Ir4CuAl5 [P4/mmm], (110) surface, 6.3 Å film; SOGGA; work function: 5.00 eV
GaMg2(10-10) slab [R32, no. 155], t_film = 6.2 Å; HSE06; work function: 3.53 eV
Zn2AgPd(110) slab [Fm-3m, no. 225], t_film = 6.5 Å; PBEsol; work function: 4.70 eV
Ni2Ir5Fe2, (001) surface slab, slab thickness of about 11 Å, indexed in the ordered cell, Fe atoms nearest the surface replaced with Ru; r2SCAN (remark: doubtful); work function: 5.26 eV
HfMoO4 [Cmmm], (100) surface, 10.0 Å film; HSE12 (remark: doubtful: this k-mesh is coarse for a metal); work function: 5.35 eV
Co4PdNi [Amm2], (110) surface, 6.4 Å film; r2SCAN; work function: 4.58 eV
Zr2YCa3N6, (010) surface slab, thickness ≈ 10 Å, indexed as {11-20} in the underlying hexagonal cell, Cd substituted for the outermost Ca; HSE06; work function: 5.24 eV
Pd2PtMg3(101) slab [P4/mmm, no. 123], t_film = 11.5 Å; vdW-DF-cx; work function: 3.46 eV
Rh8W, (110) surface slab, thickness ≈ 11 Å, indexed as {100} in the underlying cubic cell, Pt substituted for the outermost Rh; vdW-DF-cx; work function: 5.29 eV
Ce3Rh2 [R-3], (10-11) surface, 13.4 Å film; PBEsol; work function: 3.04 eV
ZrHf2Mg(110) slab [P4mm, no. 99], t_film = 6.6 Å; rev-vdW-DF2; work function: 3.86 eV
ordered Sb2Se1.5Te1.5(010) slab [Immm, no. 71], t_film = 9.1 Å; HLE17; work function: 5.36 eV
Al5PdCo4(101) slab [P4/mmm, no. 123], t_film = 8.3 Å; BEEF-vdW; work function: 4.29 eV
TaMo2C, (11-20) film, about 8 Å thick (on the ordered crystal's own axes), with W for the outermost Mo; r2SCAN; work function: 4.09 eV
GaCu2Ti3(110) slab [P4/mmm, no. 123], t_film = 3.9 Å; LDA; work function: 4.01 eV
SnSrS2F(100) slab [P4/nmm, no. 129], t_film = 5.8 Å; r2SCAN; work function: 4.95 eV
AlScGe(100) slab [Cmcm, no. 63], t_film = 3.9 Å; r2SCAN; work function: 3.78 eV
PtBa2Si(11-20) slab [R3m, no. 160], t_film = 8.6 Å; r2SCAN; work function: 2.26 eV
ZrMnSrN3(001) slab [P2_1/m, no. 11], t_film = 14.6 Å; vdW-DF2; work function: 2.57 eV
lanthanum diantimonide(010) slab [P2_1/c, no. 14], t_film = 3.6 Å; HSE06 (remark: doubtful); work function: 3.56 eV
TaSn3S6Se2, neutral S vacancy (site 6 of 6) in a sheet, 36-atom cell; EV93 (remark: doubtful); work function: 4.71 eV
ordered GaTe0.5S0.5, Sn substituting for Ga (next to 1 Ga and 3 Te) in a sheet, 1 of 18 replaced; LDA (remark: doubtful); work function: 4.25 eV
Pt2Sc3(10-10) slab [P-3m1, no. 164], t_film = 11.8 Å; LDA; work function: 3.95 eV
Pd2Mo(100) slab [Cmcm, no. 63], t_film = 12.3 Å; HSE06; work function: 4.99 eV